DFT results

We ran r²SCAN on the (102) G-La2Si2O7 surface and found that its surface energy is 1.03 J/m2.
We ran r²SCAN on the (110) surface of W2OsB2 (space group Pnnm) and found that its surface energy is 2.99 J/m2.
When the (11-21) Mo2Fe3Si surface (space group P6_3/mmc) is calculated with r²SCAN, the surface energy is 2.84 J/m2.
We ran r²SCAN on the (10-12) Sc5Ge3 surface (space group P6_3/mcm) and found that its surface energy is 1.36 J/m2.
When the (21-30) surface of hexagonal Rb3Bi (space group P63/mmc) is calculated with r2SCAN+rVV10, the surface energy is 0.28 J/m2.
When the (210) MoAl31Bi16Sb16 surface (space group C2) is calculated with r2SCAN+rVV10 (remark: may be polar), the surface energy is 0.66 J/m2.
We ran r²SCAN on the (31-1) Hf2CuGe2 surface (space group C2/m) and found that its surface energy is 1.62 J/m2.
When the (111) B2 TiRu surface (space group Pm-3m) is calculated with r²SCAN, the surface energy is 3.10 J/m2.
We ran r²SCAN on the (101) surface of CaPtSi3 (space group I4mm) and found that its surface energy is 1.08 J/m2.
We ran r²SCAN on the (11-22) GdCo3B2 surface (space group P6/mmm) and found that its surface energy is 2.36 J/m2.
When the (111) PbMg7Sc16O32 surface (space group P-43m) is calculated with r²SCAN, the surface energy is 1.66 J/m2.
We ran r²SCAN on the (111) L12 Ni3Ge surface (space group Pm-3m) and found that its surface energy is 1.81 J/m2.
We ran r²SCAN on the (10-11) surface of Hf2Mn3Ni (space group R-3m) and found that its surface energy is 2.05 J/m2.
We ran r²SCAN on the (100) pseudowollastonite-type SrSiO3 surface and found that its surface energy is 0.88 J/m2.
We ran r2SCAN+rVV10 on the (11-22) Sc5CuIn3 surface (space group P6_3/mcm) and found that its surface energy is 1.40 J/m2.
We ran r²SCAN on the (310) Sc4ZrN5 surface (space group I4/m) and found that its surface energy is 1.44 J/m2.
We ran r2SCAN+rVV10 on the (100) surface of CsCl-type YSb (space group Pm-3m) (remark: perhaps lowered by a distortion) and found that its surface energy is 0.68 J/m2.
We ran r²SCAN on the (112) tetragonal Mo5Si3 surface and found that its surface energy is 2.55 J/m2.
We ran r²SCAN on the (001) PbTi2SnO6 surface (space group Amm2) (remark: may be polar) and found that its surface energy is 0.62 J/m2.
When the (011) Cs2PbO2 surface (space group P-1) is calculated with r2SCAN+rVV10, the surface energy is 0.20 J/m2.
When the (010) Mn5Fe surface (space group Cmmm) is calculated with r²SCAN, the surface energy is 1.84 J/m2.
When the (100) Ca3NiTi8F40 surface (space group P1) is calculated with PBEsol, the surface energy is 0.14 J/m2.
We ran r²SCAN on the (116) AgCuCdSiS4 surface (space group I-4) and found that its surface energy is 0.52 J/m2.
We ran r2SCAN+rVV10 on the (001) La3RhBi surface (space group Pnma) and found that its surface energy is 0.90 J/m2.
We ran r²SCAN on the (110) PrEuPd4 surface (space group F-43m) and found that its surface energy is 1.25 J/m2.
When the (010) surface of MgCd2Te2S (space group Cmc21) is calculated with r2SCAN+rVV10, the surface energy is 0.45 J/m2.
When the (110) LiSiB surface (space group F-43m) is calculated with r2SCAN+rVV10, the surface energy is 1.92 J/m2.
When the (13-3) surface of HgCd2Te3 (space group Cc) is calculated with r2SCAN+rVV10, the surface energy is 0.33 J/m2.
When the (210) surface of A15 Mo3Os (space group Pm-3n) is calculated with r2SCAN+rVV10, the surface energy is 3.51 J/m2.
When the (10-11) PrRhIn surface (space group P-62m) is calculated with r²SCAN, the surface energy is 1.18 J/m2.
When the (11-2) Ta2NiP surface (space group P2_1/m) (spin polarisation off) is calculated with r²SCAN, the surface energy is 2.22 J/m2.
We ran r²SCAN on the (112) TaNi3Ir4 surface (space group I4/mmm) and found that its surface energy is 2.63 J/m2.